{"compound": "Li5PTe", "space_group": "No. 123", "method": "MACE-MPA-0 (machine-learned potential)", "polycrystalline shear modulus in the Voigt-Reuss-Hill approximation [GPa]": 27.07, "VRH Young's modulus [GPa]": 66.25, "elastic modulus C11 [GPa]": 88.94, "elastic modulus C12 [GPa]": -1.10, "elastic modulus C13 [GPa]": 28.78, "elastic modulus C33 [GPa]": 69.79}
{"compound": "Hf2Ir2Co2InZn", "space_group": "P-4m2", "method": "PET-OMat-S (machine-learned potential)", "polycrystalline shear modulus in the Voigt-Reuss-Hill approximation [GPa]": 66.06, "VRH Young's modulus [GPa]": 174.6, "elastic modulus C11 [GPa]": 291.1, "elastic modulus C12 [GPa]": 97.44, "elastic modulus C13 [GPa]": 114.9, "elastic modulus C33 [GPa]": 233.4}
{"compound": "CuNa2S4Sb", "space_group": "No. 38", "method": "MACE-MPA-0 (machine-learned potential)", "remark": "doubtful: it relaxed to a cell whose proportions differ from the given one's by over 8%", "polycrystalline shear modulus in the Voigt-Reuss-Hill approximation [GPa]": 5.62, "VRH Young's modulus [GPa]": 15.80, "VRH Poisson's ratio": 0.405, "longitudinal acoustic velocity (polycrystalline average) [km/s]": 3.477, "transverse elastic wave velocity in the polycrystal [km/s]": 1.388, "Debye temperature from elastic constants [K]": 158.9}
{"compound": "Cd2O4Pt", "space_group": "No. 65", "system": "constrained to the Ca2PtO4 lattice", "method": "DFT (r2SCAN)", "polycrystalline shear modulus in the Voigt-Reuss-Hill approximation [GPa]": 45.37, "VRH Young's modulus [GPa]": 119.6, "VRH Poisson's ratio": 0.318, "longitudinal acoustic velocity (polycrystalline average) [km/s]": 4.638, "transverse elastic wave velocity in the polycrystal [km/s]": 2.397}
{"compound": "C18F12", "space_group": "No. 15", "method": "rVV10", "polycrystalline shear modulus in the Voigt-Reuss-Hill approximation [GPa]": 3.80, "VRH Young's modulus [GPa]": 10.30, "VRH Poisson's ratio": 0.354}
{"compound": "GaGe2Ru3", "space_group": "No. 191", "method": "DFT-PBEsol", "polycrystalline shear modulus in the Voigt-Reuss-Hill approximation [GPa]": 50.35, "VRH Young's modulus [GPa]": 138.5, "elastic modulus C11 [GPa]": 239.3, "elastic modulus C12 [GPa]": 195.6, "elastic modulus C13 [GPa]": 118.9, "elastic modulus C33 [GPa]": 315.3}
{"compound": "C2HfMoN2Ti2", "space_group": "No. 5", "system": "chemically ordered, C2", "method": "PET-OMat-S (machine-learned potential)", "polycrystalline shear modulus in the Voigt-Reuss-Hill approximation [GPa]": 165.6, "VRH Young's modulus [GPa]": 406.1, "highest zone-center phonon frequency of the computed cell [cm-1]": 690.4, "energy relative to the Imm2 ordering [meV atom⁻¹]": -9.274, "VRH Poisson's ratio": 0.226, "longitudinal acoustic velocity (polycrystalline average) [km/s]": 7.517}
{"compound": "Co9FeTi2", "space_group": "No. 123", "method": "EAM (force field)", "polycrystalline shear modulus in the Voigt-Reuss-Hill approximation [GPa]": 53.13, "VRH Young's modulus [GPa]": 143.4, "elastic modulus C11 [GPa]": 200.3, "elastic modulus C12 [GPa]": 130.9, "elastic modulus C13 [GPa]": 147.8, "elastic modulus C33 [GPa]": 180.6}
{"compound": "CoCr2NiRh2", "space_group": "No. 6", "method": "PET-OMat-S (machine-learned potential)", "polycrystalline shear modulus in the Voigt-Reuss-Hill approximation [GPa]": 102.0, "VRH Young's modulus [GPa]": 262.1, "VRH Poisson's ratio": 0.285, "longitudinal acoustic velocity (polycrystalline average) [km/s]": 5.890, "transverse elastic wave velocity in the polycrystal [km/s]": 3.230, "Debye temperature from elastic constants [K]": 467.0}
{"compound": "AtK", "space_group": "No. 225", "method": "DFT-PBEsol", "polycrystalline shear modulus in the Voigt-Reuss-Hill approximation [GPa]": 5.28, "VRH Young's modulus [GPa]": 13.67, "elastic modulus C11 [GPa]": 27.11, "elastic modulus C12 [GPa]": 3.02, "elastic modulus C44 [GPa]": 2.81}
{"compound": "WTa6", "space_group": "I4/mmm", "method": "PET-OMat-S (machine-learned potential)", "polycrystalline shear modulus in the Voigt-Reuss-Hill approximation [GPa]": 40.43, "VRH Young's modulus [GPa]": 113.5, "elastic modulus C11 [GPa]": 250.2, "elastic modulus C12 [GPa]": 174.7, "elastic modulus C13 [GPa]": 166.7, "elastic modulus C33 [GPa]": 243.8}
{"compound": "CuGaMgTe3", "space_group": "No. 8", "method": "DFT (r2SCAN)", "polycrystalline shear modulus in the Voigt-Reuss-Hill approximation [GPa]": 20.38, "VRH Young's modulus [GPa]": 53.45, "VRH Poisson's ratio": 0.311, "longitudinal acoustic velocity (polycrystalline average) [km/s]": 3.827, "transverse elastic wave velocity in the polycrystal [km/s]": 2.004}
{"compound": "CrPd6Ru", "space_group": "No. 123", "method": "PET-OMat-S (machine-learned potential)", "polycrystalline shear modulus in the Voigt-Reuss-Hill approximation [GPa]": 65.49, "VRH Young's modulus [GPa]": 168.0, "elastic modulus C11 [GPa]": 226.8, "elastic modulus C12 [GPa]": 54.83, "elastic modulus C13 [GPa]": 97.68, "elastic modulus C33 [GPa]": 209.0}
{"compound": "As3SnZn2", "space_group": "No. 9", "method": "MACE-MPA-0 (machine-learned potential)", "polycrystalline shear modulus in the Voigt-Reuss-Hill approximation [GPa]": 21.31, "VRH Young's modulus [GPa]": 56.34, "VRH Poisson's ratio": 0.322, "longitudinal acoustic velocity (polycrystalline average) [km/s]": 3.968, "transverse elastic wave velocity in the polycrystal [km/s]": 2.033, "Debye temperature from elastic constants [K]": 230.5}
{"compound": "Br2F4K2Zr", "space_group": "No. 139", "method": "DFT (LDA)", "polycrystalline shear modulus in the Voigt-Reuss-Hill approximation [GPa]": 5.45, "VRH Young's modulus [GPa]": 15.29, "VRH Poisson's ratio": 0.404, "longitudinal acoustic velocity (polycrystalline average) [km/s]": 3.161, "transverse elastic wave velocity in the polycrystal [km/s]": 1.270}
{"compound": "BrLaNiO6", "space_group": "No. 149", "method": "hybrid DFT (HSE06)", "remark": "not the ground state; doubtful: two programs disagree under PBEsol", "polycrystalline shear modulus in the Voigt-Reuss-Hill approximation [GPa]": 56.98, "VRH Young's modulus [GPa]": 150.6, "elastic modulus C11 [GPa]": 238.5, "elastic modulus C12 [GPa]": 119.2, "elastic modulus C13 [GPa]": 90.82, "highest spin magnetic moment among all atomic sites [Bohr magnetons]": 1.728}
{"compound": "Cu2CdTiSe2Te2", "space_group": "Fmm2", "method": "PET-MAD-S 1.6 (machine-learned potential)", "polycrystalline shear modulus in the Voigt-Reuss-Hill approximation [GPa]": 14.87, "VRH Young's modulus [GPa]": 41.06, "VRH Poisson's ratio": 0.381, "longitudinal acoustic velocity (polycrystalline average) [km/s]": 3.713, "transverse elastic wave velocity in the polycrystal [km/s]": 1.628, "Debye temperature from elastic constants [K]": 184.9}
{"compound": "AgSe2O5", "space_group": "C2/c", "method": "SevenNet-l3i5+D3(BJ) (machine-learned potential)", "polycrystalline shear modulus in the Voigt-Reuss-Hill approximation [GPa]": 11.27, "VRH Young's modulus [GPa]": 28.43, "VRH Poisson's ratio": 0.261}
{"compound": "AlGaO3", "space_group": "No. 160", "method": "DFT-PBEsol", "polycrystalline shear modulus in the Voigt-Reuss-Hill approximation [GPa]": 102.2, "VRH Young's modulus [GPa]": 264.6, "elastic modulus C11 [GPa]": 362.1, "elastic modulus C12 [GPa]": 207.3, "elastic modulus C13 [GPa]": 107.7}
{"compound": "MgBeMn2Te4", "space_group": "R3m", "method": "MACE-MPA-0 (machine-learned potential)", "remark": "not the ground state", "polycrystalline shear modulus in the Voigt-Reuss-Hill approximation [GPa]": 14.65, "VRH Young's modulus [GPa]": 39.11, "elastic modulus C11 [GPa]": 58.21, "elastic modulus C12 [GPa]": 26.58, "elastic modulus C13 [GPa]": 27.63, "elastic modulus C33 [GPa]": 78.58}
{"compound": "B4NbZr2", "space_group": "No. 71", "method": "PET-MAD-S 1.6 (machine-learned potential)", "polycrystalline shear modulus in the Voigt-Reuss-Hill approximation [GPa]": 157.4, "VRH Young's modulus [GPa]": 366.8, "VRH Poisson's ratio": 0.165, "longitudinal acoustic velocity (polycrystalline average) [km/s]": 7.731, "transverse elastic wave velocity in the polycrystal [km/s]": 4.896, "Debye temperature from elastic constants [K]": 710.1}
{"compound": "Mg2O6SiZr", "space_group": "No. 146", "method": "DFT (r2SCAN)", "polycrystalline shear modulus in the Voigt-Reuss-Hill approximation [GPa]": 117.4, "VRH Young's modulus [GPa]": 296.7, "elastic modulus C11 [GPa]": 380.0, "elastic modulus C12 [GPa]": 139.3, "elastic modulus C13 [GPa]": 125.0}
{"compound": "MnO6Pb2W", "space_group": "No. 14", "method": "CHGNet 0.3.0 (machine-learned potential)", "remark": "not the ground state", "polycrystalline shear modulus in the Voigt-Reuss-Hill approximation [GPa]": 29.33, "VRH Young's modulus [GPa]": 80.48, "highest zone-center phonon frequency of the computed cell [cm-1]": 712.5, "VRH Poisson's ratio": 0.372, "longitudinal acoustic velocity (polycrystalline average) [km/s]": 4.000, "transverse elastic wave velocity in the polycrystal [km/s]": 1.806}
{"compound": "Au2BaBiSb", "space_group": "No. 11", "method": "PET-OMat-S (machine-learned potential)", "polycrystalline shear modulus in the Voigt-Reuss-Hill approximation [GPa]": 15.67, "VRH Young's modulus [GPa]": 42.89, "VRH Poisson's ratio": 0.369, "longitudinal acoustic velocity (polycrystalline average) [km/s]": 2.738, "transverse elastic wave velocity in the polycrystal [km/s]": 1.249, "Debye temperature from elastic constants [K]": 137.2}